Calculated properties

- TaRh<sub>2</sub>B<sub>2</sub> (P3<sub>1</sub>), pair: Rh Ta: a learned potential lowest two-atom swap energy from a machine-learned potential 2.20 eV, MLIP energy difference (most favourable other ordered configuration in a small cell minus this one) 85 meV/atom
- LiRh<sub>2</sub>P (Fm-3m), pair: Li P: a learned potential lowest two-atom swap energy from a machine-learned potential 2.03 eV, MLIP energy difference (most favourable other ordered configuration in a small cell minus this one) 50 meV/atom